* α-AlF₃(01-12), five-coordinated site, reaction Al* + F* + HI(g) → AlI* + HF(g) at a top Al atom (originally bonded to 5 F), cell area 1.92 nm²: RPBE//r2SCAN+rVV10 (remark: not checked against measurements; a state may be metastable) reaction energy ΔE for taking up the ligand 1.28 eV
* fluorine-passivated wurtzite ZnO(10-10) with 11.9 fluorine atoms per nm², reaction Zn* + F* + Al(CH3)3(g) → Zn(CH3)* + AlF(CH3)2(g) at a top Zn atom (originally bonded to 4 F and 1 O), cell area 1.34 nm²: RPBE//r2SCAN+rVV10 (remark: not checked against measurements; the surface is metastable, as it has a lower form) reaction energy ΔE for taking up the ligand -0.80 eV
* fluorinated monoclinic ZrO2(-111), with 18.0 F per nm², reaction Zr* + F* + HNMe2(g) → Zr(NMe2)* + HF(g) at a top Zr atom (originally bonded to already come out onto the surface, 6.4 Å from its site, and has 6 F), in a rebuilt form of the surface, 1.33 nm² cell: HSE06-D3(BJ)//r2SCAN+rVV10 (remark: not checked against measurements; includes a rearrangement of the surface; the surface has many rebuilt forms, and lower ones may exist; the surface is metastable, as it has a lower form) reaction energy ΔE for taking up the ligand 0.72 eV
* bare MgO(100) surface, reaction MgCl2(NH3)* + NH3(g) → MgCl2(NH3)2* at a top Mg atom (originally bonded to 5 O), cell area 1.41 nm²: rev-vdW-DF2//r2SCAN+rVV10 (remark: not checked against measurements; a state may be metastable) reaction energy ΔE for taking up the ligand -0.54 eV
* fluorinated α-phase Al₂O₃(0001) with 15.3 F per square nanometre, reaction Al* + F* + Zn(C2H5)2(g) → Al(C2H5)* + ZnF(C2H5)(g) at a top Al atom (originally bonded to 3 O and 3 F), cell area 1.37 nm²: RPBE//r2SCAN+rVV10 (remark: not checked against measurements) reaction energy ΔE for taking up the ligand 2.17 eV
* bare (-111) surface of monoclinic HfO₂, reaction Hf* + Hhfac(g) → Hf(hfac)* + H* (on O) at a top Hf atom (originally bonded to 6 O), cell area 1.31 nm²: r2SCAN+rVV10 (remark: not checked against measurements) reaction energy ΔE for taking up the ligand -3.23 eV
* Rh(111) with an adatom, reaction Rh* + Hhfac(g) → Rh(hfac)* + 0.5 H2(g) at the added Rh atom (originally bonded to 3 Rh), 1.55 nm² cell: RPBE//r2SCAN+rVV10 (remark: not checked against measurements; its electronic state is in doubt; r2SCAN+rVV10's magnetism here may be an artefact) reaction energy ΔE for taking up the ligand 0.68 eV
* fluorinated β-Ga₂O₃(010) with 11.6 F/nm², reaction Ga* + F* + SiBr4(g) → GaBr* + SiFBr3(g) at a top Ga atom (originally bonded to 3 F and 2 O), cell area 1.37 nm²: r2SCAN+rVV10 (remark: not checked against measurements; the surface is metastable, as it has a lower form) reaction energy ΔE for taking up the ligand -1.14 eV